Pt(111) on a Pb-ended PbTiO$_{3}$(100) (tetragonal perovskite type) substrate
functional: r2SCAN+rVV10
interface spacing: 2.43 Å

Zn(0001) on a ZrO$_{2}$(111) (baddeleyite structure) substrate
functional: r2SCAN+rVV10
interface spacing: 2.10 Å